non-crystalline In–Ga–Zn oxide with [In]:[Ga]:[Zn] = 2:2:1, O atom (bonded to 2 In and 1 Ga; 2.99 Å from the defect) at interstitial H (charge +1; as a hydroxyl; nearest metals Zn at 2.5 Å, Zn at 2.7 Å, Ga at 2.8 Å, In at 2.8 Å and In at 2.9 Å); HSE06 on r2SCAN geometries (remark: such values missed their lab check; a learned potential made the glass); ¹⁷O quadrupolar coupling constant C_Q: 4.81 MHz
InGaZnO4 (space group P2/m), substitutional Hf on the In site neighboring an O interstitial, Ga and Zn ordered in rows, charge +2, spin 1/2, on the In site with 6 O at a mean 2.19 Å, about Cs symmetry, nucleus: O with 1 Zn at 2.03 Å, 1 Hf at 2.17 Å and 2 In at 2.17 to 2.19 Å, 2.67 Å from the atom with the most spin, mean of 2 alike; PBEsol on HSE06 geometries; isotropic part of the ¹⁷O hyperfine tensor: -3.40 MHz; anisotropic ¹⁷O hyperfine coupling constant b (A∥ = a + 2b): -4.45 MHz; net spin within the atom's Voronoi cell: 0.027 electrons
Pca2₁ HfO2 with an uncompensated oxygen-vacancy concentration of 3.12% of the O sublattice, clamped to the polar phase's (111) plane at -2% biaxial strain, in its own lowest orientation, Hf32O62 cell; r2SCAN+rVV10; ECN of Hf: 6.6; mean bond distance of Hf to its bonded neighbours: 2.114 Å; ECN of O: 3.4; mean bond distance of O to its bonded neighbours: 2.113 Å
hydroxylated (-111) surface of monoclinic HfO2, bearing 2.3 terminal and 2.3 bridging OH groups per square nanometre, reaction OH* + CF3COOH → O2CCF3* + H2O (surface group's replacement), 1.31 nm² cell; ωB97M-V//r2SCAN+rVV10 (remark: not checked against measurements; a more strongly bound state lies off this path); precursor-state adsorption energy before reaction (negative = bound): -0.96 eV
gas-phase reaction ReCp(CO)3 → ReCp(CO)2 + CO; a collision-limit estimate on PBE0-D3(BJ) (remark: not checked against measurements); maximum possible log10 k∞ at 200 °C, k∞ in s⁻¹: -15.8; maximum possible log10 k∞ at 300 °C, k∞ in s⁻¹: -10.0; maximum possible log10 k∞ at 400 °C, k∞ in s⁻¹: -5.8
an adatom of Al on free-standing monolayer GaSe; dielectric-dependent range-separated hybrid r2SCAN; favored charge state with the Fermi energy at the gap centre: 1 e; highest thermodynamically stable charge state: 1 e; lowest accessible stable charge state q: -1 e
P42/nmc HfO2 containing 3.12 cation% Al, 3.12 cation% Gd and compensating vacancies on 1.56% of O sites, stress-free, one quasi-random Hf30AlGdO63 cell; HSE06 (remark: the same calculation in r2SCAN+rVV10 missed its lab check; the tetragonal cell is distorted, and is tetragonal only on average; linear only in small fields); orientationally averaged static dielectric constant, clamped cell: 28.3; lowest principal static dielectric constant at constant strain: 18.7; median principal value of the static relative permittivity tensor, constant strain: 31.0; largest principal static dielectric constant at fixed strain: 35.3
non-crystalline In–Ga–Zn oxide with [In]:[Ga]:[Zn] = 1:1:2, H atom (neighbours Zn at 1.75 Å (which has 5 O); nearest O at 2.28 and 2.49 Å) with the most spin in its sphere at interstitial H (charge 0; as H on metal; nearest metals Zn at 1.7 Å, Zn at 2.3 Å, In at 2.7 Å, Ga at 2.7 Å and Zn at 3.0 Å); HSE06 on r2SCAN geometries (remark: a learned potential made the glass; this form is never the stable one in HSE06); spin-up minus spin-down s-electron count in the atomic PAW sphere: 0.278 electrons
e + Ru(OAc)3 → OAc + Ru(OAc)2+ + 2e (dissociative ionization, gas phase); PBE0-D3(BJ)//ωB97X-D3(BJ) (remark: not checked against measurements); thermochemical threshold at 0 K: 10.91 eV
(11-20) 180° domain wall in wurtzite Al0.583Sc0.417N, the armchair inversion boundary, one random arrangement of 240 sites; r2SCAN+rVV10 (remark: not checked against measurements); DW energy: 182 mJ/m²; average domain wall migration barrier per unit area for a one-step advance of a flat wall: 139 mJ/m²
alpha-cristobalite SiO2 (101) (fluorine coverage: 4.9 atoms/nm²), recoil ejection of O from the surface, kick along the outward normal to the O atom, which has 2 O-Si bonds to the surface and lies 1.42 Å below the highest atom, 1.63 nm² cell at 0 K; PBEsol on r2SCAN geometries (remark: not checked against measurements); energy required to fully detach neutral O without re-optimisation of any atomic positions: 9.66 eV
atomic Br adsorbed on bare Ru(0001), coverage 0.99 per nm²; r2SCAN+rVV10; shortest bond from adsorbate Br to surface Ru: 2.58 Å
bare GaN(10-10), etch step PF3(g) → F (on 1 Ga) + PF2 (on 1 Ga and 1 N) (PF3 breaking its P-F bond), 0.99 nm² cell; r2SCAN+rVV10 (remark: not checked against measurements); product energy relative to the separated reactants: -2.20 eV
second TS of Si-N bond scission by the HF2⁻ ion in aqueous solution (Si(NHSiH3)F2-NHSiH3 cluster model of silicon nitride), 3 further explicit waters, etchant at 1 mol/L, associative path; at this point: 2 H transfers; B3LYP-D4/C-PCM; interatomic distance r(Si-N) for the bond to the departing group: 1.718 Å; magnitude of the imaginary wavenumber: 866 cm⁻¹
dissociation of Rh(acac)3* into Rh(acac)2* and acac* on Rh(111) with 5.1 preadsorbed O atoms per nm², 1.57 nm² cell, acac: acetylacetonate; r2SCAN+rVV10//rev-vdW-DF2 (remark: the same calculation in rev-vdW-DF2 missed its lab check on clean surfaces' barriers; the energy of spin polarization is rev-vdW-DF2's; any barrier to entering the layer is left out; DFT didn't follow the whole path; the slab's lower magnetic state isn't used); transition-state energy referenced to the vapor-phase reactant: -1.11 eV
one vanadium atom on free-standing monolayer 1H-MoS2 with a vacancy of one molybdenum and three of its sulfur neighbours (cut from the upper face); r2SCAN+rVV10 (remark: this method missed its lab check; the top is a crossing of two electronic states); ETS (through-sheet penetration, free atom = 0): -6.08 eV; saddle-point energy for V permeation through the sheet, relative to bulk V: -1.17 eV; energy of the penetration transition state referenced to the adatom on the pristine sheet: -3.64 eV